Simulation summary

Compound	Symmetry	Functional	Result
monoclinic AgZrGe2O7	C2	r²SCAN	calculated direct band gap 0.90 eV
rhombohedral BaPu(BO3)2	R-3	r²SCAN	enthalpy of formation -3.0 eV per atom